Crystal	Symmetry	System	Theory	Result
ScRuGa	P-62m, #189	-	DFT (LDA)	electronic density of states near the Fermi level (within about 0.4 eV) 0.563 states/eV per atom
LaTiO3	C2/m	(001) surface, 11.7 Å film	AM05	E_vac − E_VBM 1.39 eV